According to rev-vdW-DF2//r2SCAN+rVV10, the etch step (*Si)2SiCl2 + HCl(g) → (*Si)SiCl3 + *SiH (HCl breaking the Si-Si back bond; once the site has reacted with 1 HCl) on Si(111) covered by 1 ML Cl (one per top Si atom) (1.15 nm² supercell) (remark: not checked against measurements; includes the strain of a crowded layer) has an adsorption energy before reaction (negative if bound) of -0.15 eV and a reaction energy (from the separated reactants to the product) of 0.15 eV.

At the r2SCAN+rVV10 level, the reaction O-Hf(NEtMe)3* + H2Se → O-Hf(NEtMe)2(SeH)* + HNEtMe (co-reactant's ligand exchange; following O-H* + Hf(NEtMe)4 → O-Hf(NEtMe)3* + HNEtMe; the grafted Hf is bonded to one O and one OH of the surface) on α-cristobalite SiO2(101) surface with a single-silanol density of 4.9 nm⁻² (1.63 nm² supercell) (remark: not checked against measurements) shows an adsorption energy before reaction (negative if bound) of -0.46 eV and a reaction energy (from the separated reactants to the separated products, at the best site found) of -0.56 eV.